DFT results

AlAsGa2InP3 (Imm2)
functional: LDA
theoretical band gap: 0.74 eV

CrO6Te (Pmn21), with the lattice vectors of MoTeO6
functional: LAK
remark: doubtful
theoretical band gap: 0.00 eV

BaO6SrTi2 (Amm2), ε_biax = +3% in the (001) plane, all other strains zero
functional: HSE06
theoretical band gap: 3.58 eV
lab value: Ba0.5Sr0.5TiO3 (alloy, Pm-3m): optical gap 3.2 eV (film, spin-coated at 8000 rpm on Si, annealed at 850 C, Tauc plot from reflectance)

GaIn2P3 (Imm2)
functional: HSEsol
theoretical band gap: 1.61 eV